Computed values

Task: estimate the SevenNet-l3i5 (machine-learned potential) result for orthorhombic ordered Hf₀.₆Zr₀.₂Ti₀.₂N [Imm2, No. 44] (biaxial ε_∥ = +0.75%, (001) plane).
Answer: energy relative to the unstrained cell 1.817 meV/atom and mean in-plane stress, positive in tension 3.364 GPa

Q: What does DFT (PBE) give for tetragonal ordered HgSe₀.₅S₀.₅ [P4̄m2, No. 115] (ε_biax = -3.6% in the (100) plane, all other strains zero)?
A: The energy relative to the unstrained cell is 26.36 meV/atom and the mean in-plane stress, positive in tension is -4.328 GPa.

Q: What does SevenNet-l3i5 (machine-learned potential) give for monoclinic YScTa₂O₈ [P2, No. 3] (biaxial ε_∥ = +1.6%, (001) plane)?
A: The energy relative to the unstrained cell is 4.813 meV/atom and the mean in-plane stress, positive in tension is 3.752 GPa.

Task: estimate the DFT (PBE) result for a freestanding sheet of Mo₂ReS₅Se (isotropic in-plane strain of +1.6%).
Answer: energy relative to the unstrained cell 6.084 meV/atom and mean in-plane stress, positive in tension 2.233 N/m

Task: estimate the PET-OMat-S (machine-learned potential) result for a freestanding sheet of hafnium ditelluride (isotropic in-plane strain of +3%).
Answer: energy relative to the unstrained cell 11.49 meV/atom and mean in-plane stress, positive in tension 1.319 N/m

Task: estimate the CHGNet 0.3.0 (machine-learned potential) result for monoclinic PdNiGe₂ [P2₁/m, No. 11] (biaxial ε_∥ = +3%, (010) plane).
Answer: energy relative to the unstrained cell 4.529 meV/atom and mean in-plane stress, positive in tension 1.663 GPa

Q: What does GFN1-xTB (tight binding) give for monoclinic SnSi₃CGe₃ [Cm, No. 8] (ε_biax = -2.25% in the (001) plane, all other strains zero)?
A: The energy relative to the unstrained cell is 14.18 meV/atom and the mean in-plane stress, positive in tension is -5.255 GPa.

Q: What does rigid-ion Morse (force field) give for infinite-layer CaCoO₂ [P4/mmm, No. 123] (uniaxial [100] strain of +1%)?
A: The energy relative to the unstrained cell is 0.683 meV/atom and the uniaxial stress, positive in tension is 1.768 GPa.

Q: What does SevenNet-0 (machine-learned potential) give for hexagonal YNi₄Al [P6̄m2, No. 187] (biaxial ε_∥ = +2%, (101̄0) plane)?
A: The energy relative to the unstrained cell is 7.602 meV/atom and the mean in-plane stress, positive in tension is 4.165 GPa.

Q: What does PET-MAD-S 1.6 (machine-learned potential) give for LiInTe2 [P3m1] (+1.5% biaxial strain in the (0001) plane)?
A: The energy relative to the unstrained cell is 2.712 meV/atom and the mean in-plane stress, positive in tension is 0.867 GPa.

Task: estimate the MACE-MPA-0+D3(BJ) (machine-learned potential) result for InSbSe3 [R3m] (+0.75% biaxial strain in the (0001) plane).
Answer: energy relative to the unstrained cell 0.819 meV/atom and mean in-plane stress, positive in tension 0.674 GPa

Q: What does PET-OMat-S+D3(BJ) (machine-learned potential) give for Tl2Te5 [I4/m] (-0.8% biaxial strain in the (110) plane)?
A: The energy relative to the unstrained cell is 0.667 meV/atom and the mean in-plane stress, positive in tension is -0.395 GPa.